First-principles data

Task: estimate the r2SCAN+rVV10 with HSE06 band edges result for interstitial F in 2H-MoS2 (P63/mmc) (in the growth that favours it most) (remark: further charges may be stable).
Answer: formation energy with Fermi level at valence band top (charge +1) 2.13 eV and formation energy with Fermi level at valence band top (charge -1) 2.46 eV